Simulation summary

Within DFT (PBEsol), orthorhombic MnReSi (Pnma, No. 62) is found to have a magnetization μ_0M (PBEsol) of 0.00 T.